{"compound": "layered hexagonal GaN, held flat", "system": "wz (0001) in-plane lattice, ε∥ = 0%", "method": "r2SCAN+rVV10", "remark": "the same calculation in HSE06 missed its lab check", "calculated band gap [eV]": 2.5}
{"compound": "TiO2 (structure type: anatase)", "system": "C2/c film in (112) orientation, strained -1% along both in-plane directions", "method": "DD-PBE0 on r2SCAN+rVV10 geometries", "remark": "not checked against measurements", "calculated band gap [eV]": 3.5}
{"compound": "polar orthorhombic (Pca21) HfO2 with N on 3.12% of the anion sites and compensating vacancies on 1.56% of the O sites", "system": "stress-free, Hf32O61N2 cell", "method": "hybrid DFT (HSE06)", "remark": "not checked against measurements", "calculated band gap (counting any defect levels) [eV]": 4.8}
{"compound": "monoclinic (P21/c) HfO2", "system": "clamped to the polar phase's (101) plane at -3% biaxial strain, in its own lowest orientation", "method": "HSE06 on r2SCAN+rVV10 geometries", "remark": "not checked against measurements; the monoclinic phase is strongly distorted", "calculated band gap [eV]": 6.2}
{"compound": "AlN (wurtzite), Cr content 50% of cation sites", "system": "zero external stress, random alloy modelled by one Al24Cr24N48 SQS", "method": "HSE06 on r2SCAN+rVV10 geometries", "remark": "this method missed its lab check; a structure wasn't relaxed in its final electronic state; an electronic state is unsure; a structure has almost no gap, so the k-mesh may be too coarse", "calculated band gap (counting any defect levels) [eV]": 0.5}
{"compound": "AlN (wurtzite), Sc content 8.33% of cation sites", "system": "zero external stress, random alloy modelled by one Al44Sc4N48 SQS", "method": "r2SCAN+rVV10", "remark": "the same calculation in HSE06 missed its lab check", "calculated band gap (counting any defect levels) [eV]": 4.7}
{"compound": "layered hexagonal (held flat) AlN with Lu on 33.3% of the cation sites", "system": "stress-free, one quasi-random Al32Lu16N48 cell", "method": "r2SCAN+rVV10", "remark": "the same calculation in HSE06 missed its lab check", "calculated band gap (counting any defect levels) [eV]": 1.9}
{"compound": "tetragonal (P42/nmc) ZrO2:La with La at a cation-site fraction of 6.25% and compensating V_O at an O-site fraction of 1.56%", "system": "coherent with the (111) plane of the polar phase at -2% biaxial strain, in its own most stable orientation, one SQS supercell (Zr30La2O63)", "method": "HSE06 on r2SCAN+rVV10 geometries", "remark": "not checked against measurements", "calculated band gap (counting any defect levels) [eV]": 5.5}
{"compound": "perovskite SrTiO3 with 1 Ti replaced by Hf in a supercell of 4 formula units", "system": "(001) epilayer with +2% biaxial strain, sp. gr. P1", "method": "HSE06 on r2SCAN+rVV10 geometries", "remark": "not checked against measurements; for one orientation of the dopants", "calculated band gap [eV]": 4.2}
{"compound": "Ce-doped polar orthorhombic ZrO2 (Pca2₁) with Ce on 18.8% of cation sites", "system": "stress-free, one Zr26Ce6O64 SQS, homogeneous ferroelectric reversal, oxygen shifting across the cation planes via the Pbcm phase", "method": "HSE06 on r2SCAN+rVV10 geometries", "calculated band gap (at the transition state) [eV]": 3.7}
{"compound": "180° domain wall of (100) orientation in Hf0.5Zr0.5O2 in its polar orthorhombic Pca2_1 structure", "system": "with the tetragonal pattern reversed and the polar layers in register, cations ordered in planes that alternate along c, at +1% biaxial strain across the polar axis", "method": "HSE06 on r2SCAN+rVV10 geometries", "remark": "not checked against measurements", "calculated band gap (of a single domain, on the supercell's k-mesh) [eV]": 5.6, "calculated band gap (with the walls, on the supercell's k-mesh) [eV]": 5.4, "ΔEv (relative to single domain) [eV]": 0.22, "change in conduction band minimum from the single-domain value [eV]": -0.03}
{"compound": "wurtzite AlN with Sc on 25% of the cation sites", "system": "(0001) film at +3% biaxial strain, one quasi-random Al36Sc12N48 cell", "method": "DFT (r2SCAN)", "remark": "the same calculation in HSE06 missed its lab check", "calculated band gap (counting any defect levels) [eV]": 3.3}
{"compound": "Al-substituted m-phase Hf0.5Zr0.5O2 (P21/c) with an Al cation fraction of 12.5% and a compensating O-vacancy fraction of 3.12%", "system": "zero external stress, random alloy modelled by one Hf14Zr14Al4O62 SQS", "method": "HSE06 on r2SCAN+rVV10 geometries", "remark": "not checked against measurements", "calculated band gap (counting any defect levels) [eV]": 5.3}
{"compound": "non-polar orthorhombic (Pbcn) HfO2 with Co on 9.38% of the cation sites and compensating vacancies on 4.69% of the O sites", "system": "stress-free, one quasi-random Hf29Co3O61 cell", "method": "HSE06 on r2SCAN+rVV10 geometries", "remark": "not checked against measurements", "calculated band gap (counting any defect levels) [eV]": 3.9}
{"compound": "B3-type AlN:Hf with cation-site occupancies of 18.8% Hf and 6.25% compensating vacancies", "system": "zero external stress, random alloy modelled by one Al36Hf9N48 SQS", "method": "HSE06 on r2SCAN+rVV10 geometries", "remark": "this method missed its lab check", "calculated band gap (counting any defect levels) [eV]": 2.7}
{"compound": "AlN (wurtzite), In content 16.7% of cation sites", "system": "(0001) thin film under +3% biaxial strain, one quasirandom Al40In8N48 supercell", "method": "HSE06 on r2SCAN+rVV10 geometries", "remark": "this method missed its lab check", "calculated band gap (counting any defect levels) [eV]": 3.8}
{"compound": "calcium-doped ZrO2, antipolar orthorhombic phase (Pbca), 3.12% of cation sites doped, 1.56% of oxygen sites vacant as compensation", "system": "coherent with the (111) plane of the polar phase at -2% biaxial strain, in its own most stable orientation, one SQS supercell (Zr31CaO63)", "method": "HSE06 on r2SCAN+rVV10 geometries", "remark": "not checked against measurements", "calculated band gap (counting any defect levels) [eV]": 5.2}
{"compound": "R-stacked bilayer of trigonal prismatic WS2 with the top-layer anions directly above the bottom-layer metal atoms", "system": "site order: bottom to top, uppercase = anion", "method": "HSE06 on r2SCAN+rVV10 geometries", "remark": "not checked against measurements", "calculated band gap [eV]": 1.9}
{"compound": "w-ZnS", "system": "unstrained", "method": "hybrid DFT (HSE06)", "remark": "this method missed its lab check", "calculated band gap [eV]": 3.4}
{"compound": "rs-Al0.75Sc0.25N with 18.8% Hf and 6.25% charge-compensating vacancies on the cation sites", "system": "zero external stress, random alloy modelled by one Al24Sc12Hf9N48 SQS", "method": "DFT-PBEsol", "remark": "the same calculation in HSE06 missed its lab check", "calculated band gap (counting any defect levels) [eV]": 0.7}
{"compound": "wurtzite GaN with Zn on 8.33% of the cation sites and Ti on 8.33% of the cation sites", "system": "stress-free, one quasi-random Ga40Zn4Ti4N48 cell, uniform polarization reversal through the layered hexagonal structure", "method": "HSE06 on r2SCAN+rVV10 geometries", "calculated band gap (at the transition state) [eV]": 2.8}
{"compound": "tetragonal (P42/nmc) HfO2:Er with Er at a cation-site fraction of 18.8% and compensating V_O at an O-site fraction of 4.69%", "system": "zero external stress, random alloy modelled by one Hf26Er6O61 SQS", "method": "hybrid DFT (HSE06)", "remark": "not checked against measurements; the tetragonal cell is distorted, and is tetragonal only on average; nearer to cubic than to tetragonal; 4f levels left out", "calculated band gap (counting any defect levels) [eV]": 5.9}
{"compound": "oxygen-deficient m-HfO2, S.G. P21/c, 3.12% of the oxygen sublattice vacant without charge compensation", "system": "coherent with the polar phase's (001) plane at -2% biaxial strain, in its own energetically preferred orientation, Hf32O62 simulation cell", "method": "DFT-PBEsol", "remark": "not checked against measurements", "calculated band gap (counting any defect levels) [eV]": 0.9}
{"compound": "polar orthorhombic (Pca21) HfO2 with Ba on 3.12% of the cation sites and compensating vacancies on 1.56% of the O sites", "system": "(111) thin film under -2% biaxial strain, one quasirandom Hf31BaO63 supercell", "method": "DFT (LDA)", "remark": "not checked against measurements", "calculated band gap (counting any defect levels) [eV]": 3.8}
{"compound": "AlN (wurtzite), Lu content 33.3% of cation sites", "system": "(0001) film, εxx = εyy = +3%, single SQS cell (Al32Lu16N48), lowest unconstrained switching pathway found, 48 f.u. switched", "method": "HSE06 on r2SCAN+rVV10 geometries", "calculated band gap (at the transition state) [eV]": 3.6}
{"compound": "wurtzite-structure AlN containing 16.7 at.% magnesium and 16.7 at.% titanium relative to total cations", "system": "(0001) thin film under +1% biaxial strain, one quasirandom Al32Mg8Ti8N48 supercell", "method": "DFT (LDA)", "remark": "the same calculation in HSE06 missed its lab check", "calculated band gap (counting any defect levels) [eV]": 1.5}
{"compound": "4-layer stack of InSe in AbbA CaaC AccA CaaC stacking", "system": "site order: bottom to top, uppercase = anion", "method": "rev-vdW-DF2", "remark": "not checked against measurements", "calculated band gap [eV]": 0.6}
{"compound": "180° ferroelectric domain wall lying in the (21-30) plane of wurtzite LiI", "system": "IDB* wall with one kink per 2.5 unit cells, moving by kink propagation", "method": "HSE06 on r2SCAN+rVV10 geometries", "remark": "not checked against measurements; small changes of the gap are unreliable", "calculated band gap (of a single domain, on the supercell's k-mesh) [eV]": 5.4, "calculated band gap (with the walls, on the supercell's k-mesh) [eV]": 5.4, "ΔEv (relative to single domain) [eV]": 0.04, "change in conduction band minimum from the single-domain value [eV]": 0.01}
{"compound": "BaSnO3 crystallized in a perovskite lattice", "system": "P4/mmm film in (001) orientation, strained -1% along both in-plane directions", "method": "G0W0@PBEsol on r2SCAN+rVV10 geometries", "remark": "not checked against measurements; functionals give different space groups", "calculated band gap [eV]": 2.9}
{"compound": "w-AlN", "system": "(0001) epitaxial film, in-plane biaxial strain +2%", "method": "HSE06 on r2SCAN+rVV10 geometries", "remark": "this method missed its lab check", "calculated band gap [eV]": 5.2}
{"compound": "rocksalt SrO/BaO (001) superlattice", "system": "alternating 3 and 1 cation layers, stress-free, space group P4/mmm", "method": "DD-PBE0 on r2SCAN+rVV10 geometries", "remark": "not checked against measurements", "calculated band gap [eV]": 4.4}
{"compound": "ZnO (wurtzite), Mg content 41.7% of cation sites", "system": "zero external stress, random alloy modelled by one Zn28Mg20O48 SQS", "method": "HSE06 on r2SCAN+rVV10 geometries", "remark": "this method missed its lab check", "calculated band gap (counting any defect levels) [eV]": 3.5}